Bi$_6$Al$_2$Ca$_5$ [Pbam, #55] by r²SCAN+rVV10, at 300 K with vibrations => vibrationally corrected r²SCAN volume at room temperature 30.98 Å³/atom
In$_2$AgAsS$_2$ [I-4m2, #119] by r²SCAN+rVV10 => E$_f$ -0.5 eV/atom
Sc$_2$(CN$_2$)$_3$ (scandium carbodiimide) [R-3c, #167] by DFT (r2SCAN) => energy separation to the next conduction band at the CBM 0.19 eV, minimum splitting between the top two valence bands near the VBM 0.00 eV, lowest hole effective mass in any crystal direction 1.26 mₑ, largest principal effective mass of holes 4.82 mₑ, splitting between the spin-up and spin-down valence band maxima 0.00 eV, vertical energy spacing from the valence band edge to the next band below 0.07 eV
VCa$_2$N$_3$ [C2/c, #15] by the Bethe-Salpeter equation for an X-ray absorption spectrum (on r²SCAN's bands) (remark: at one of N's 4 sites) => N K-edge XANES first-peak cross section (BSE) 1.97 Mb
Sc$_5$Li$_3$Te$_8$ [R-3m, #166] by r²SCAN+rVV10 => E$_f$ -1.4 eV/atom
CdMg$_2$Se$_3$ [Cc, #9] by DD-r²SCANH with spin-orbit coupling => lowest direct band-to-band transition energy minus band gap in DD-r2SCANH 0.00 eV
DySbTe$_3$ [R3m, #160] by r²SCAN+rVV10 => bulk modulus 32 GPa
MnCaSb$_2$ [P4/nmm, #129] by r²SCAN+DMFT at 600 K with a fixed double counting => relative change in resistivity for a tenfold reduction in the assumed scattering rate 75 %
Pd$_2$Te(210) [Pnma, #62] by r²SCAN+rVV10 => workfunction 4.8 eV
SnTiO$_4$ [Cmmm, #65] by DFT (r2SCAN) => atomic volume 11 Å³/atom
CoFe$_5$ [Cmmm, #65] by DFT (r2SCAN) => mass density 8.10 g/cm3, energy above the lowest-energy combination of other phases 5 meV atom⁻¹, cohesive energy per atom 4.76 eV/atom, density of states at the Fermi level 0.54 per eV per atom
PdHf$_3$C(130) [Cmcm, #63] by DFT (r2SCAN) => workfunction 3.9 eV
Bi$_3$FeMo$_2$O$_{12}$ (bismuth iron molybdate) [C2/c, #15] by DFT (r2SCAN) => mass density 7.12 g/cm3, energy above the lowest-energy combination of other phases -4 meV atom⁻¹, cohesive energy per atom 4.94 eV/atom [measured: Bi3FeMo2O12 (phase not stated): density = 7.16 g/cm³ (monoclinic, Fe and Mo ordered, powder X-ray diffraction)]
LaCr$_3$(BO$_3$)$_4$ (lanthanum chromium borate) [R32, #155], temperature: 300, mass of: B, mass: 1.0 by Boltzmann equation in r²SCAN+U, with B's mass set to 1 (remark: without scattering by spins) => lattice thermal conductivity along the b axis at room temperature (BTE, r2SCAN+U) with the atomic mass of one element modified 8.11 W/(m·K), κ$_{ph}$ ∥ c (300 K, phonon BTE, r2SCAN+U, mass of one atomic species changed) 8.51 W/(m·K)
Ag$_4$SbSe$_5$ [I4/m, #87] by DFT (r2SCAN) => atomic volume 22 Å³/atom
Rb2Bi2O5 [P4/mmm] by r²SCAN+rVV10 => atomic volume 18 Å³/atom
Zn$_2$HgMgS$_4$ [I-4, #82] by DD-r²SCANH with spin-orbit coupling => lowest direct band-to-band transition energy minus band gap in DD-r2SCANH 0.00 eV
Zn$_2$TeSe [P-4m2, #115], temperature: 300, bands: hse06, carriers: electrons, doping: 19 by strained cells' stresses (r²SCAN+rVV10) => longitudinal elastic stiffness given to AMSET 95 GPa
WTe$_2$ (tungsten ditelluride) [Pmn2$_1$, #31] by vdW-DF3-opt2 => E$_f$ -0.1 eV/atom [measured: formation enthalpy = -38 kJ/mol (single crystal, 298.15 K, fluorine combustion calorimetry)]
PKU-5 (Al4B6O15) by DD-r²SCANH => calculated energy gap 10.1 eV
VTi$_3$C$_4$ [Cmmm, #65] by DFT (r2SCAN) => ρ(300 K) for 8 nm × 8 nm wire (r2SCAN, SOC-corrected where applicable) 28.2 micro-ohm cm, Drude transport lifetime τ$_{tr}$ at room temperature 9.1 fs, electrical resistivity due to phonon scattering at 77 K in the Ziman approximation, using r2SCAN with any correction for spin-orbit interaction 1.81 micro-ohm cm, intraband plasma energy at the r2SCAN level 4.65 eV, relative increase in electron-phonon resistivity with temperature at room temperature in r²SCAN (spin-orbit correction included, if any) 0.469 % per K, ratio of worst-direction to best-direction resistivity in r2SCAN, after any SOC correction 1.29
SrC$_4$O$_4$ (strontium squarate) [I4/mcm, #140] by DFT (r2SCAN) => ion-clamped dielectric constant (r²SCAN) 3.16
V$_6$TiGe [Pm-3, #200] by Meep, on r²SCAN => wire-grid PER at 248 nm 29.6 dB, transmission of the wire grid at 248 nm 52 %
cubic hafnia by r²SCAN+rVV10 => E$_f$ -3.8 eV/atom [measured: HfO2 (phase not stated): formation enthalpy = -266 kcal/mol, or -3.84 eV/atom (298 K)]
Ruddlesden–Popper Ti$_2$Sr$_3$O$_7$ by hybrid DFT (HSE06) => frequency of the most intense IR-active phonon with the HSE06 hybrid functional 85 cm⁻¹, HSE06 integrated intensity of the strongest infrared band 7786 km/mol per formula unit, total IR intensity per unit volume (HSE06) 123.15 km/mol per Å³, HSE06 intensity of the strongest IR band as a share of the total IR intensity 41 %, frequency of the highest optical mode at Γ calculated with the HSE06 hybrid functional, neglecting LO–TO splitting 699 cm⁻¹
SnTi$_3$O(100) [Pm-3m, #221] by DFT (r2SCAN) => γ$_{surf}$ 1.3 J/m^2
Mg3TeSe2 [Cmc21], temperature: 600, bands: hse06, carriers: holes, doping: 19 by phonons at Γ and the response to a field (r²SCAN+rVV10) => low-frequency dielectric constant used as input to AMSET 7.0, effective polar-mode energy E$_{po}$ 40 meV
InPdCa [Pnma, #62] by r²SCAN, for the best-conducting or the mean polarisation (remark: above a zero of ε1 at 6.26 eV that is too damped to count) => lowest plasmon energy (best-conducting or mean polarization) 10.76 eV
Ni$_2$LaB$_2$ [C2/c, #15] by DFT (r2SCAN) => atomic volume 13 Å³/atom
PaCF [C2/m, #12] by DFT (r2SCAN) => mass density 10.19 g/cm3, energy above the lowest-energy combination of other phases 10 meV atom⁻¹, cohesive energy per atom 6.96 eV/atom
BaMo$_2$O$_{12}$P$_2$ [P2$_1$/c, #14] by Boltzmann equation in r²SCAN => off-diagonal share of the lattice thermal conductivity at room temperature from r2SCAN Boltzmann transport 13.73 %, ratio of maximum to minimum directional lattice thermal conductivity at room temperature from the Boltzmann transport equation with the r2SCAN functional 1.95, smallest eigenvalue of the κ$_L$ tensor at room temperature (r2SCAN-BTE) 1.66 W/(m·K), mean fractional phonon linewidth at room temperature from r²SCAN Boltzmann transport calculations 1.93 %, orientationally averaged κ$_{lat}$ at room temperature from r2SCAN 2.24 W/(m·K)
high-temperature germanium disulfide by r²SCAN+rVV10 => bulk modulus 15 GPa [measured: GeS2 (amorphous): bulk modulus = 13.5 GPa]